Computed values

Compound, Symmetry, Functional, E_f [eV/atom]
Hg4SiO4, C2/c, r²SCAN+rVV10, -1.2
FeP3N6, No. 33, r²SCAN+rVV10, -0.4
Mg2O, Fm-3m, r2SCAN meta-GGA, -0.8
MnSnS2, No. 6, r²SCAN+rVV10, -0.8